At the r2SCAN+rVV10 level, the reaction O-Ti(C5Me5)(OMe)2* + H2O → O-Ti(C5Me5)(OH)(OMe)* + MeOH (co-reactant's ligand exchange; following O-H* + Ti(C5Me5)(OMe)3 → O-Ti(C5Me5)(OMe)2* + MeOH; the grafted Ti is bonded to one O of the surface) on hydroxylated anatase TiO2(001), with 4.7 terminal OH per nm² (1.28 nm² cell) shows a Ti-O bond length of the newly formed bond in the product of 2.00 Å.